Computed values

AgIn3As2S2 (space group P-4m2); r2SCAN+rVV10; rms displacement along one axis at 0 K (Ag) 0.058 Å; rms displacement along one axis at 0 K (In) 0.043 Å; rms displacement along one axis at 0 K (As) 0.043 Å; rms displacement along one axis at 0 K (S) 0.055 Å
SrAl2As2 (space group R-3m); r2SCAN+rVV10; rms displacement along one axis at 0 K (Sr) 0.043 Å; rms displacement along one axis at 0 K (Al) 0.054 Å; rms displacement along one axis at 0 K (As) 0.041 Å
Fe3Al2Si4 (space group Cmcm); DFT (r2SCAN); rms displacement along one axis at 0 K (Fe) 0.036 Å; rms displacement along one axis at 0 K (Al) 0.048 Å; rms displacement along one axis at 0 K (Si) 0.046 Å
Sc3Al5O12 (space group Ia-3d); DFT (r2SCAN); rms displacement along one axis at 0 K (Sc) 0.043 Å; rms displacement along one axis at 0 K (Al) 0.041 Å; rms displacement along one axis at 0 K (O) 0.052 Å
lithium oxide (Li2O) (space group P42/mnm); DFT (r2SCAN); rms displacement along one axis at 0 K (Li) 0.081 Å; rms displacement along one axis at 0 K (O) 0.059 Å
Ba3Mn2HfO9 (space group P63/mmc); r2SCAN+U; rms displacement along one axis at 0 K (Ba) 0.035 Å; rms displacement along one axis at 0 K (Mn) 0.034 Å; rms displacement along one axis at 0 K (Hf) 0.026 Å; rms displacement along one axis at 0 K (O) 0.056 Å
iron oxyfluoride (FeOF) (space group Pmn21); r2SCAN+U; rms displacement along one axis at 0 K (Fe) 0.039 Å; rms displacement along one axis at 0 K (O) 0.055 Å; rms displacement along one axis at 0 K (F) 0.061 Å
TbBi2O4Br (space group P4/mmm); DFT (r2SCAN); rms displacement along one axis at 0 K (Tb) 0.032 Å; rms displacement along one axis at 0 K (Bi) 0.030 Å; rms displacement along one axis at 0 K (O) 0.056 Å; rms displacement along one axis at 0 K (Br) 0.051 Å